First-principles data

With r²SCAN with HSE06 band edges, we obtain for a vacancy on the Pd sublattice (V_Pd) in BaPd(PO4)2 in C2/m, No. 12 (chemical potential limit: equilibrium with host decomposition phases) an energy of formation for net charge +1 with the electron chemical potential at the VBM of 6.40 eV, an energy of formation for net charge 0 with the electron chemical potential at the VBM of 5.97 eV, an energy of formation for net charge -2 with the electron chemical potential at the VBM of 9.12 eV, an energy of formation for net charge -3 with the electron chemical potential at the VBM of 11.62 eV and an energy of formation for net charge -4 with the electron chemical potential at the VBM of 14.36 eV.